compound & space group & case & functional & remark & result \\
\hline
tetragonal AgNi₂Co₃ & #123 & - & r2SCAN+rVV10 & - & DOS within ~0.2 eV of E_F 0.650 states/eV per atom; spin polarization P close to the Fermi level -61.55 %; largest local magnetic moment (spin contribution) 1.990 Bohr magnetons \\
tetragonal TaNi₂Ag & #123 & - & DFT (r2SCAN) & - & DOS within ~0.2 eV of E_F 0.879 states/eV per atom; mean carrier speed at the Fermi energy 2.786 10⁵ m/s \\
tetragonal Sc₂MgSi₂ & #127 & - & HSEsol & doubtful & DOS within ~0.2 eV of E_F 0.247 states/eV per atom \\
trigonal Ti₂SSeTe₂ & #156 & - & DFT (PBEsol) & - & DOS within ~0.2 eV of E_F 0.660 states/eV per atom \\
tetragonal Ti₂Rh & #139 & - & LAK & doubtful: the average over energy may be far from the value at the Fermi level itself, and can even change the other way & DOS within ~0.2 eV of E_F 0.426 states/eV per atom \\
SrCuSi3 & I4mm & - & rSCAN & - & DOS within ~0.2 eV of E_F 0.184 states/eV per atom \\
monoclinic TaWMoP₃ & #8 & - & DFT (r2SCAN) & - & DOS within ~0.2 eV of E_F 0.482 states/eV per atom; orientationally averaged unscreened plasma frequency 4.754 eV; orientationally averaged ρλ figure of merit 11.54 10⁻¹⁶ Ω m² \\
TiAlC2 & P4/mmm & on the lattice of HfAlC2 & BEEF-vdW & - & DOS within ~0.2 eV of E_F 0.576 states/eV per atom; mean carrier speed at the Fermi energy 4.154 10⁵ m/s \\